{"compound": "Ga vacancy near the SiO2 interface on both polar faces of GaN", "system": "1.2 Å into the GaN from interface 2 (N-face (000-1) GaN against SiO2), site bonded to 4 N", "method": "r2SCAN", "remark": "one site in one model; shallow levels aren't counted; the defect moves or rebonds away from this site; includes a wider rearrangement of the stack", "q(E_F = E_VBM), GaN [e]": 3, "stable defect charge state at E_F = E_C of GaN [e]": -3}
{"compound": "oxygen vacancy (V_O) in the vicinity of the Al2O3/GaN(0001) interface", "system": "4.8 Å into amorphous Al2O3 from interface 1 (Ga face, (0001), of GaN)", "method": "TASK", "remark": "one site in one model; shallow levels aren't counted; a lower state of another sort isn't counted; a lower structure may be missing", "q(E_F = E_VBM), GaN [e]": 2, "stable defect charge state at E_F = E_C of GaN [e]": 0.00}